DFT results

formula & symmetry & system & functional & remark & result \\
\hline
Au$_2$Bi$_2$PNCl$_2$ & R3m, #160 & P = 3 GPa & vdW-DF-C09 & - & atomic volume 21.8 Å³/atom \\
ordered InCl$_{0.75}$Br$_{0.25}$ & P4/mmm, #123 & - & PET-MAD-S 1.6 (machine-learned potential) & - & atomic volume 28.6 Å³/atom \\
CrTaTe4 & P-6m2 & - & r²SCAN & doubtful: the cells may be in different spin or electronic states, so their differences needn't come from the stated change & magnetization M 0.35 μB per atom \\
ordered Mg$_{0.8}$Cd$_{0.2}$O & I4/m, #87 & - & PBE+D3(BJ) & doubtful & hole conductivity effective mass (directional harmonic mean) 1.661 m0 \\